At the ωB97M-V//ωB97X-D3(BJ) level, gaseous SiCl2(OtBu) (name: (tert-butoxo)dichlorosilicon) shows a Si 3p character of the vertically ionized orbital of 30 %, a Si 3s character of the vertically ionized orbital of 26 %, a Cl 3p character of the vertically ionized orbital of 24 %, an O 2p character of the vertically ionized orbital of 11 %, a contribution from outside the free atoms' occupied shells to the orbital emptied by vertical ionisation of 6 % and a r_rms (ionized orbital, vertical ionization) of 1.8 Å. According to ωB97M-V//ωB97X-D3(BJ), gaseous Si(OH)(OMe)2 (name: hydroxodimethoxosilicon) has a Si 3p character of the vertically ionized orbital of 30 %, an O 2p character of the vertically ionized orbital of 30 %, a Si 3s character of the vertically ionized orbital of 28 %, a contribution from outside the free atoms' occupied shells to the orbital emptied by vertical ionisation of 6 % and a r_rms (ionized orbital, vertical ionization) of 1.7 Å. According to ωB97M-V//ωB97X-D3(BJ), gaseous SiCl2(NCO) (name: dichloro(isocyanato)silicon) has a Si 3p character of the vertically ionized orbital of 33 %, a Si 3s character of the vertically ionized orbital of 25 %, a Cl 3p character of the vertically ionized orbital of 25 %, a N 2p character of the vertically ionized orbital of 6 %, a contribution from outside the free atoms' occupied shells to the orbital emptied by vertical ionisation of 4 % and a r_rms (ionized orbital, vertical ionization) of 1.9 Å. At the ωB97M-V//ωB97X-D3(BJ) level, gaseous InH2(SiMe3) (name: dihydrido(trimethylsilyl)indium) shows a Si 3p character of the vertically ionized orbital of 32 %, an In 5p character of the vertically ionized orbital of 25 %, a H 1s character of the vertically ionized orbital of 22 %, a C 2p character of the vertically ionized orbital of 10 %, a contribution from outside the free atoms' occupied shells to the orbital emptied by vertical ionisation of 5 % and a r_rms (ionized orbital, vertical ionization) of 2.2 Å. At the ωB97M-V//ωB97X-D3(BJ) level, gaseous Si(nPr)Cl2 (name: dichloro(propyl)silicon) shows a Si 3p character of the vertically ionized orbital of 44 %, a Cl 3p character of the vertically ionized orbital of 22 %, a Si 3s character of the vertically ionized orbital of 17 %, a C 2p character of the vertically ionized orbital of 10 %, a contribution from outside the free atoms' occupied shells to the orbital emptied by vertical ionisation of 4 % and a r_rms (ionized orbital, vertical ionization) of 1.9 Å. At the ωB97M-V//ωB97X-D3(BJ) level, gaseous SiH(NEt2) (name: (diethylamido)hydridosilicon) shows a Si 3p character of the vertically ionized orbital of 52 %, a Si 3s character of the vertically ionized orbital of 26 %, a H 1s character of the vertically ionized orbital of 14 % and a r_rms (ionized orbital, vertical ionization) of 1.6 Å. According to ωB97M-V//ωB97X-D3(BJ), gaseous SiBr(OMe)2 (name: bromodimethoxosilicon) has a Si 3p character of the vertically ionized orbital of 29 %, a Si 3s character of the vertically ionized orbital of 26 %, an O 2p character of the vertically ionized orbital of 19 %, a Br 4p character of the vertically ionized orbital of 16 %, a contribution from outside the free atoms' occupied shells to the orbital emptied by vertical ionisation of 5 % and a r_rms (ionized orbital, vertical ionization) of 1.8 Å. At the ωB97M-V//ωB97X-D3(BJ) level, gaseous SiPhF2 (name: difluoro(phenyl)silicon) shows a Si 3p character of the vertically ionized orbital of 39 %, a Si 3s character of the vertically ionized orbital of 22 %, a C 2p character of the vertically ionized orbital of 19 %, a F 2p character of the vertically ionized orbital of 11 %, a contribution from outside the free atoms' occupied shells to the orbital emptied by vertical ionisation of 5 % and a r_rms (ionized orbital, vertical ionization) of 1.9 Å.